DFT results

Task: estimate the r2SCAN meta-GGA result for the (001) surface of Pd-Au-Sn compound Pd3AuSn [C2/c] (4.6 Å film).
Answer: mean nearest-neighbor separation 2.723 angstrom, slab thickness d between the centres of the outermost atoms 2.608 angstrom and minimum nearest-neighbour distance 2.700 angstrom

Task: estimate the PET-OMat-S (machine-learned potential) result for CrFe2Ni5 [I4/mmm].
Answer: ΔE_f -0.02 eV atom⁻¹